Calculated properties

Q: What does r2SCAN give for Ge2SiS6(100) [Ibam]?
A: The specific surface energy is 0.32 J m-2.

Q: What does r2SCAN+rVV10 give for KPt2Se3 [P-3m1]?
A: The shear elastic modulus is 16 GPa and the modulus of elasticity is 42 GPa.

Q: What does r2SCAN give for PdAg24Sn7 [Imm2]?
A: The atomic volume is 18.5 Å³ per atom.

Task: estimate the HSE06 result for K3Na2AuP2 [P63/mmc].
Answer: computed smallest valence-to-conduction band separation at the same k-point 1.27 eV and computed band-gap energy (incl. SOC) 1.21 eV

Q: What does HSE06 give for CaMgS2 [R-3m]?
A: The computed band gap is 3.80 eV.

Task: estimate the r2SCAN+U result for a neutral Ni-site vacancy (V_Ni) in MgNiO2 [R-3m].
Answer: total magnetic moment change ΔM upon vacancy formation 4 μB

Q: What does r2SCAN+rVV10 give for TaS [P-6m2]?
A: The shear elastic modulus is 106 GPa and the modulus of elasticity is 272 GPa.

Task: estimate the r2SCAN+U result for Li7W5O16 [P1].
Answer: largest local moment 0.87 μB and saturation magnetisation μ_0M_s 0.00 T

Q: What does r2SCAN+rVV10 give for PbSe3 [P21/m]?
A: The formation energy is -0.24 eV per atom.

Q: What does r2SCAN give for Nb6RuZn(100) [Pm-3]?
A: The specific surface energy is 2.50 J m-2.

Task: estimate the HSE06 result for Cu2BeGeS4 [I-4].
Answer: computed band gap 2.35 eV

Task: estimate the r2SCAN result for Ti2NbO6(10-12) [P-31m].
Answer: work function 4.36 eV